{"formula": "rhombohedral Ba2IrCu", "sg": "R3m, #160", "case": "at 2 GPa", "xc": "optB88-vdW", "lowest optical phonon at the zone centre (negative if imaginary) [cm⁻¹]": 64.42}